First-principles data

crystal & symmetry & theory & K$_0$ [GPa] \\
\hline
Nb2MoTe4Se2 & R3m & r2SCAN+rVV10 & 36 \\
scandium magnesium boride ScMgB & P$\bar{3}$m1, trigonal & r2SCAN & 77 \\
CdSnAsP & R3m, rhombohedral & r2SCAN+rVV10 & 58 \\
manganese aluminum & Pmma, orthorhombic & r2SCAN & 93 \\